Simulation summary

According to hybrid DFT (HSE06), Ti4ZnGe7 [#119] has a density of states N(E) averaged over approximately EF ± 0.4 eV of 0.309 states/eV per atom. At the hybrid DFT (HSE06) level, Ga(i)⁰ in EuGa4 [#139] (calculated in a cell of 25 atoms) (remark: doubtful) shows a density of states N(E) averaged over approximately EF ± 0.4 eV of 0.239 states/eV per atom. At the r²SCAN+rVV10 level, Si(C) in V3C [#63] (1/6 substitution) shows a density of states N(E) averaged over approximately EF ± 0.4 eV of 0.565 states/eV per atom. At the rMS-RPBEl level, Si(Ga) in Ca5GaGe2 [#140] (1/4 substitution) (remark: doubtful: the average over energy may be far from the value at the Fermi level itself, and can even change the other way) shows a density of states N(E) averaged over approximately EF ± 0.4 eV of 0.543 states/eV per atom. At the DFT (r2SCAN) level, BaLaAl2O6 [#225] shows a density of states N(E) averaged over approximately EF ± 0.4 eV of 0.627 states/eV per atom. At the optB86b-vdW level, Zr4SnC2Se [#187] (remark: doubtful) shows a density of states N(E) averaged over approximately EF ± 0.4 eV of 0.301 states/eV per atom. At the vdW-DF-C09 level, Ni2BiSbO8 [#44] shows a density of states N(E) averaged over approximately EF ± 0.4 eV of 0.348 states/eV per atom, a degree of spin polarisation around EF of -28.57 % and a maximum local spin moment of 0.771 μ_B. At the DFT (r2SCAN) level, Mg substituting for Si (site 9 of 11) in Ge4Si11C [Pm] (1 in 22) (remark: doubtful: the cell, or its vacuum, may be too small for this result) shows a density of states N(E) averaged over approximately EF ± 0.4 eV of 0.084 states/eV per atom. According to vdW-DF, Sb(Si) in LaIrSiN [#129] (1/8 substitution) has a density of states N(E) averaged over approximately EF ± 0.4 eV of 0.312 states/eV per atom. At the r²SCAN+D3(BJ) level, CdHgO2 [Pmmn] shows a density of states N(E) averaged over approximately EF ± 0.4 eV of 0.285 states/eV per atom. At the SCAN+rVV10 level, 6R-TaS2 shows a density of states N(E) averaged over approximately EF ± 0.4 eV of 0.517 states/eV per atom. At the hybrid DFT (HSE06) level, V(S)⁰ in La2Nb2O5S2 [#139] (calculated in a cell of 33 atoms) shows a density of states N(E) averaged over approximately EF ± 0.4 eV of 0.256 states/eV per atom. At the DFT (r2SCAN) level, a neutral Cu vacancy in AuCu2Zn [P4/mmm] (32-atom cell) shows a density of states N(E) averaged over approximately EF ± 0.4 eV of 0.288 states/eV per atom. According to DFT-PBEsol, As(P)⁰ in Ca3As2P [#189] (calculated in a cell of 36 atoms) has a density of states N(E) averaged over approximately EF ± 0.4 eV of 0.119 states/eV per atom. At the DFT (r2SCAN) level, Ti4CoRu5Ir2Al4 [#44] (intermediate defect pair) shows a density of states N(E) averaged over approximately EF ± 0.4 eV of 0.238 states/eV per atom and an energy change ΔE on forming the pair from isolated defects of 0.168 eV. At the WC level, Sn(Al) in GaAlNAs [#31] (1/8 substitution) shows a density of states N(E) averaged over approximately EF ± 0.4 eV of 0.120 states/eV per atom.